InGaSbAlAs4 (I-4) by PET-OMat-S+D3(BJ) (machine-learned potential) => ΔEf -0.03 eV per atom
PtRh₂Ru₇ (P6̄m2, #187) by PBEsol => density of states N(E) averaged over approximately EF ± 0.4 eV 0.970 states/eV per atom, shear modulus (VRH average) 161.8 GPa, Young's modulus (Voigt–Reuss–Hill average) 416.5 GPa, elastic stiffness coefficient c11 576.8 GPa, elastic stiffness coefficient c12 209.7 GPa, elastic stiffness coefficient c13 186.7 GPa
LiNaPo (P4/nmm, #129), cadmium atom occupying a lithium lattice site (Cd_Li), 1 in 8 by r2SCAN+SOC => substitution energy 2.14 eV
HgIrLa₂Rh₂ (C2/m, #12) by PBEsol+DMFT (remark: doubtful: the result may have an error that comes from the set-up or the analysis) => effective mass enhancement 1.073